Within DFT-r2SCAN, P at a Σ = 7 (321)[-111] symmetric tilt boundary in BCC Mo (1 solute atom per 0.93 nm²) (remark: this method missed its lab check) is found to have a min E_seg vs. substitutional solute in bulk Mo (E_seg < 0: segregation favored) of -1.67 eV.